Computed values

We ran DFT-r2SCAN on Ir2KO6 (P-31m) and found that its mass density is 6.25 g/cm³, its decomposition energy ΔE_d (compound minus competing phases) is 27 meV atom⁻¹, its cohesion energy is 4.56 eV per atom and its DOS at the Fermi level is 0.13 per eV per atom.
We ran DFT-r2SCAN on Sr2AlO3Br (P4/nmm) and found that its bulk modulus K is 43 GPa.
When BaBe2(BO3)2 (Fddd) is calculated with an optimally tuned hybrid with spin-orbit coupling, the theoretical E_gap is 9.15 eV.
We ran DFT-r2SCAN on Fe7Mn6 (R3m) (elements: metals) and found that its E_form of the lowest-energy stoichiometric antisite pair is -0.55 eV.
We ran DFT-r2SCAN on a neutral Nb vacancy in Nb10Ge7 (P-31m) (Nb-rich) and found that its defect formation enthalpy ΔH_f is 1.62 eV.
When GaPtO4 (I41md) is calculated with DFT-r2SCAN, the heat of formation is -1.14 eV per atom.
When Hf3NaN4 (P63/mmc) is calculated with DFT-r2SCAN, the heat of formation is -1.72 eV per atom.
We ran DFT-r2SCAN on Hf7NbP16O56 (P1) and found that its theoretical E_gap is 0.77 eV.
We ran DFT-r2SCAN on Sr6Y2Al4O15 (C2) and found that its mass density is 4.50 g/cm³, its decomposition energy ΔE_d (compound minus competing phases) is -9 meV atom⁻¹ and its cohesion energy is 6.16 eV per atom.
When Ag2BeSnS4 (I-42m) is calculated with r2SCAN+rVV10, the net magnetization is 0.00 Bohr magnetons per atom.
When CdNa2Te2 (Ibam) is calculated with r2SCAN+rVV10, the mass density is 4.48 g/cm³, the decomposition energy ΔE_d (compound minus competing phases) is 27 meV atom⁻¹ and the cohesion energy is 2.58 eV per atom.
We ran DFT-r2SCAN on Ag2BeSiS4 (I-4) and found that its bulk modulus K is 74 GPa.
We ran QSGW with the vertex on Y2Ba3O6 (I4/mmm) and found that its vertex-corrected QSGW band gap is 5.50 eV and its lowest direct QP bandgap (QSGW incl. vertex correction) is 5.50 eV.
We ran DFT-HSE06 on ZrSrGe2O7 (P21/c) and found that its theoretical E_gap is 5.74 eV.
We ran the study of a defect (r2SCAN, against HSE06's band edges) on a bismuth-for-titanium substitution (Bi_Ti) in Ti8SrBa7O24 (I4mm) and found that its ΔE_f of the defect at midgap under optimal growth conditions for its formation is 0.81 eV.
When Sr6CdZrB6O18 (R-3) is calculated with DFT-r2SCAN, the heat of formation is -2.99 eV per atom.
When Sn15Pt16Mg32Li (Fmm2) is calculated with DFT-r2SCAN, the heat of formation is -0.60 eV per atom.
When V7Ga8ZnO24 (P-3m1) is calculated with r2SCAN+U, the mass density is 5.47 g/cm³ and the decomposition energy ΔE_d (compound minus competing phases) is 76 meV atom⁻¹.
We ran DFT-HSE06 on Zn2AgBO4 (I-42m) and found that its theoretical minimum direct band gap is 3.11 eV and its theoretical SOC-corrected band gap is 2.09 eV.
When LaTa2O6 (C2/m) is calculated with DFT-r2SCAN, the net magnetization is 0.00 Bohr magnetons per atom.
When a neutral missing oxygen atom (v_O) in 6H-strontium manganite (P63/mmc) is calculated with DFT-r2SCAN, the total magnetic moment change ΔM upon vacancy formation is 0.00 Bohr magnetons.
When Cu5LiB12O24 (I-4) is calculated with DFT-r2SCAN, the shear modulus is 101 GPa and the Young's modulus E is 255 GPa.
When AlPdMg (112) (Imma) is calculated with DFT-r2SCAN, the γ_surf is 1.42 J/m2.
We ran DFT-r2SCAN on Pd2Sc (001) (Fddd) and found that its r²SCAN adsorption energy E_ads of molecularly adsorbed N2 is -0.35 eV.